Simulation summary

AlZnNi4Zr2 [P-3m1, no. 164] by AM05 => density of states within about 0.2 eV of the Fermi level 0.704 states/eV per atom
Si7C [P-4m2, no. 115], -0.5% biaxial strain in the (001) plane by r²SCAN (remark: doubtful: the average over energy may be far from the value at the Fermi level itself, and can even change the other way) => density of states within about 0.2 eV of the Fermi level 0.026 states/eV per atom